First-principles data

| Formula | Symmetry | Case | Theory | Remark | Result |
|---|---|---|---|---|---|
| a-InGaZnO (In:Ga:Zn = 1:1:4) | - | Zn atom (with a share of the trapped electrons; neighbours O at 1.86 and 2.01 Å; H at 2.00 Å; nearest metal In at 2.57 Å; 2.0 Å from the defect) at an O vacancy holding one H (charge -1; as H on metal; the missing O was bonded to 1 In and 3 Zn; nearest metals Zn at 1.7 Å, Zn at 1.9 Å, Zn at 2.0 Å, In at 2.4 Å and Zn at 3.6 Å) | HSE06 on r²SCAN geometries | such values missed their lab check; a learned potential made the glass; it may ionize in a larger cell; metals trap two of the electrons, and in HSE06 such forms are almost never as stable as charge +1; includes a lasting rearrangement of the glass | quadrupole coupling C_Q of ⁶⁷Zn -30.2 MHz; field-gradient asymmetry η 0.77 |
| a-InGaZnO (In:Ga:Zn = 3:2:1) | - | O atom (neighbours Ga at 1.84 Å (which has 4 O), Ga at 1.86 Å (4 O), Zn at 2.13 Å (4 O), In at 2.62 Å (6 O)), melt-quench model no. 3, without defects | r²SCAN ΔSCF | not checked against measurements; a learned potential made the glass | core-level O 1s binding-energy shift (relative to its element's mean in the defect-free film) 0.53 eV |
| amorphous Ga-Zn-O with Ga:Zn = 5:1 | - | H atom (neighbours Ga at 1.67 Å (which has 3 O), Ga at 1.73 Å (3 O); nearest O at 2.73 and 2.80 Å) at an O vacancy holding two H (charge +2; as one H on metal and a hydroxyl; the missing O was bonded to 3 Ga; nearest metals Ga at 1.8 Å, Ga at 1.8 Å, Ga at 2.5 Å, Ga at 3.3 Å and Ga at 3.4 Å) | LAK on r²SCAN geometries | such values missed their lab check, which had only other elements; a learned potential made the glass | quadrupole coupling C_Q of ²H 0.080 MHz; field-gradient asymmetry η 0.24 |
| gaseous VO(OMe)2 | - | name: dimethoxooxovanadium | binary-encounter-Bethe (BEB) theory on G0W0 levels//ωB97X-D3(BJ) | not checked against measurements | electron-impact ionization rate coefficient (Maxwellian electrons, kT = 2 eV) 2.7e-16 m³/s; electron-impact ionization rate coefficient (Maxwellian electrons, kT = 3 eV) 2.4e-15 m³/s; electron-impact ionization rate coefficient (Maxwellian electrons, kT = 5 eV) 1.7e-14 m³/s; electron-impact ionization rate coefficient (Maxwellian electrons, kT = 10 eV) 9.2e-14 m³/s |
| vacant Si site near the interface of SiO$_{2}$ on 4H-SiC(11$\bar{2}$0) | - | interface 1, 3.8 Å deep in SiC (4H polytype), site with C coordination number 4 | HSE | one site in one model; a metastable level; the defect moves or rebonds away from this site; this method missed its lab check | transition level above valence band of 4H-SiC (+1/-1) 2.10 eV |
| wurtzite aluminum nitride | P6$_{3}$mc, no. 186 | Mo$_{Al}$, charge 0, spin 1/2, about Cs symmetry, nucleus: Al with 4 N at 1.87 to 1.91 Å, 3.3 Å from the atom with the most spin, mean of 2 alike | HSE | the ground state is unsure; the isotropic part lacks core polarization | principal ²⁷Al hyperfine value (smallest in size) 5.26 MHz; principal ²⁷Al hyperfine value (middle in size) 6.25 MHz; principal ²⁷Al hyperfine value (largest in size) 8.44 MHz |
| N on O's site with added F near the interface of amorphous SiO2 on amorphous InGaZnO4 | - | 1.3 Å into the amorphous InGaZnO4 from interface 1 | HSE | one site in one model; a metastable level; the glass itself may hold the carrier; includes a wider rearrangement of the stack; an unsure charge correction; its depth differs with its charge; this method missed its lab check | transition level above valence band of amorphous InGaZnO4 (+6/+5) 1.98 eV; transition level above valence band of amorphous InGaZnO4 (+5/+4) 0.00 eV; transition level above valence band of amorphous InGaZnO4 (+4/+3) 2.43 eV; transition level above valence band of amorphous InGaZnO4 (+2/+1) 2.60 eV |
| one N atom replacing one O atom in amorphous Ga-Zn oxide (Ga:Zn atomic ratio 1:1) | - | 3-site mean, cations around the defect anion: 2 Ga and 1 Zn, E$_{C}$ − E$_{F}$ = 0, ref. ½N$_{2}$ and ½O$_{2}$ | HSE | a learned potential made the glass; not checked against measurements, and a related check on crystals missed | formation energy (charge -1) 3.42 eV |
| ScF$_{3}$(100) (5-fold-coordinated site) | - | ligand transfer F* + BCl3 → Cl* + BFCl2, which hands Cl to a top Sc atom (originally bonded to 5 F; already with 1 Cl in place of as many F), simulation cell with a 1.62 nm² cross-section parallel to the surface | HSE06-D3(BJ)//r²SCAN+rVV10 | not checked against measurements; other bonds change too | reaction energy (from the separated reactants to the adsorbed products, before desorption) -0.50 eV |
| hydroxylated hexagonal La$_{2}$O$_{3}$(0001) (10.0 OH nm⁻²) | - | reaction O-H* + O-TiCl3* → (O)2TiCl2* + HCl (later ligand exchange; following O-H* + TiCl4 → O-TiCl3* + HCl; the grafted Ti is bonded to one O and two OH of the surface), cell cross-section 1.20 nm² parallel to the surface | ωB97M-V//r²SCAN+rVV10 | r2SCAN+rVV10 missed its lab check on barriers; no saddle was found | activation barrier 1.54 eV |
| reaction CH3NC* → CH3N* + C* on Sc/Si-terminated ScSi(010) (axes c < a < b) | - | - | r²SCAN+rVV10//rev-vdW-DF2 | the same calculation in rev-vdW-DF2 missed its lab check | activation barrier from the adsorbed reactant 1.25 eV |
| zinc-blende ZnS | F-43m | Ag on Zn's site next to a vacancy of Zn, in its lowest form at each charge | HSE | not checked against measurements | lowest principal value of the elastic dipole (positive if it expands the crystal) (charge -2, Fermi level at the valence band top) -2.6 eV; middle principal value of the elastic dipole (positive if it expands the crystal) (charge -2, Fermi level at the valence band top) 1.2 eV; highest principal value of the elastic dipole (positive if it expands the crystal) (charge -2, Fermi level at the valence band top) 1.8 eV |